DFT results

At the GGA-PBEsol level, CaTe2O5 (C2/c) shows a mean electron effective mass of 0.91 m_e.
According to r²SCAN, ordered In0.6Ga0.4P0.4Sb0.6 (C2) has a mean electron effective mass of 0.04 m_e.
According to SCAN+rVV10, Pb2Sn2HgS5 (Cm) (biaxially strained by +0.5% in the (001) plane) has a mean electron effective mass of 0.33 m_e.
At the r²SCAN level, 36H-SiC (+4.5% [0001]/[11-20] shear strain) shows a mean electron effective mass of 0.53 m_e. Measurements on unstrained SiC (phase not stated) find an electron mass of 0.6 m_e (mean value).
According to EV93, C7H8S (P21) (+3.6% biaxial strain parallel to (010), zero out-of-plane strain) has a mean electron effective mass of 1.84 m_e.
At the TASK level, C5H4P2O3Se2 (P-1) (remark: doubtful) shows a mean electron effective mass of 2.75 m_e.
At the HSE level, K2NiPbO4 (P2/m) shows a mean electron effective mass of 0.39 m_e.
According to r²SCAN, MgNbVO6 (Cm) (remark: doubtful) has a mean electron effective mass of 2.33 m_e.
According to GGA-PBEsol, Al3Si5N9O (Pbcm) has a mean electron effective mass of 0.33 m_e.
According to GGA-PBEsol, BaTl2Se2O8 (R-3m) has a mean electron effective mass of 0.56 m_e.
According to HSEsol, C4H9N7 (P21/m) (at 4 GPa) (remark: doubtful) has a mean electron effective mass of 2.70 m_e.
At the HSE level, chalcopyrite AgGaS2 (I-42d) (+0.8% biaxial strain in the (100) plane) shows a mean electron effective mass of 0.19 m_e.